Simulation summary

Compound, System, Theory, Remark, Result
surface reaction CH3CO_ads → CH2CO_ads + H_ads on single-crystal Ru(10-15), -, r²SCAN+rVV10//rev-vdW-DF2, not checked against measurements, reaction energy (each species adsorbed separately) -0.41 eV
"Mo (110), bare", "reaction HfCl4 → HfCl4* (between the inhibitors) at a full inhibitor layer of 3-hexyne (bound by hexyne → C6H9* + ½ H2; 3.3 per nm²), less one molecule per cell,, 1.54 nm² supercell", optB88-vdW//r²SCAN+rVV10, not checked against measurements, reaction energy (from the separated reactants to the adsorbed products) -1.67 eV